N(CH3)2* on Al/Ni-terminated NiAl(110), simulation cell of 0.94 nm² in the surface plane / rev-vdW-DF2 (remark: not checked against measurements; the surface itself rearranges; at best metastable in rev-vdW-DF2) / mean energy of formation per adspecies at a surface density of 6.4 nm⁻², relative to CH4(g), NH3(g) and H2(g) 2.19 eV
the gas-phase ion-pair formation e⁻ + SnMe3(dmae) → SnMe2(dmae)⁺ + CH3⁻ + e⁻, dmae: 2-dimethylaminoethoxo / ωB97M-V//ωB97X-D3(BJ) (remark: not checked against measurements) / 0 K thermochemical threshold energy 7.71 eV